Calculated properties

* amorphous InGaZnO4 of low density (5.24 g/cm³), Ga atom (bonded to 4 O; 2.94 Å from the defect) at interstitial H (charge -1; as H on metal; nearest metals In at 1.8 Å, Zn at 2.7 Å, Zn at 2.7 Å, Ga at 2.9 Å and Ga at 3.3 Å): LAK on r²SCAN geometries (remark: such values missed their lab check; a learned potential made the glass; usually not the lowest form at this charge) ⁷¹Ga quadrupolar coupling constant C_Q 19.5 MHz